1. α-cristobalite SiO2(101) slab terminated by 4.9 single Si–OH groups per nm² of surface, etch step (*O)3Si(SH) + HF(g) + H2O(g) → (*O)2SiF(SH) + *OH + H2O(g) (HF breaking the Si-O back bond, with H2O as the proton's relay), 1.63 nm² supercell: RPBE//r2SCAN+rVV10 (remark: not checked against measurements; a better way to the gas may need less) desorption energy E_des of the volatile product 0.22 eV